Simulation summary

amorphous gallium zinc oxide with an atomic Ga:Zn ratio of 5:1, O atom (bonded to 3 Ga at 1.85 to 2.08 Å), defect-free, melt-quenched sample 4
functional: r²SCAN with semicore states
remark: such values missed their lab check; a learned potential made the glass; the sign means little, as η is near 1
oxygen-17 quadrupolar coupling C_Q: 4.44 MHz